First-principles data

According to harmonic transition-state theory on RPBE//rev-vdW-DF2, the reaction NH* → H* + N* on Si-terminated tetragonal MoSi2(112) has a log10 of the forward rate constant in s⁻¹ at 200 °C of 1.2, a log10 of the forward rate constant in s⁻¹ at 300 °C of 3.3 and a log10 of the forward rate constant in s⁻¹ at 400 °C of 4.8.
According to r2SCAN on HSE06 geometries, interstitial Pt in α-quartz SiO2 (charge -1, spin 1/2, about C1 symmetry, nucleus: O with 2 Si at 1.62 to 1.63 Å and 1 Pt at 2.34 Å, 2.34 Å from the atom with the most spin) (remark: this charge is never the stable one; in a test radical the isotropic part was over 25% off the all-electron value) has a ¹⁷O isotropic hyperfine coupling constant of -33.2 MHz and an anisotropic part b of the ¹⁷O hyperfine interaction (A∥ = a_iso + 2b) of -4.13 MHz.
At the r2SCAN+SOC + Boltzmann transport with a constant relaxation time level, Ba2Bi (I4/mmm, tetragonal) (relaxed using the r2SCAN functional) (remark: the same calculation in r2SCAN missed its lab check on Hall coefficients for a constant mean free path; without dispersion, so weakly bound layers or chains may lie too far apart; the mean Hall coefficient's sign depends on the scattering that is assumed; so anisotropic that a polycrystal's value can lie far from the mean) shows an initial slope dρ_H/dB of the ordinary Hall resistivity for B ∥ a at 295 K (negative if electron-like) of 5.09 ×10⁻¹⁰ m³/C, a low-field ordinary Hall coeff. (295 K, B ∥ c, n-type negative) of -7.33 ×10⁻¹⁰ m³/C and an ordinary Hall coefficient R0 in the weak-field limit at 295 K, averaged over directions (negative for electron-like carriers) of 0.949 ×10⁻¹⁰ m³/C.
At the DD-RSH-CAM level, Sr on Ge's site in zinc-blende GeSi (F-43m) (remark: a further charge may be stable) shows a maximum stable charge state, q_max of 0.00 e.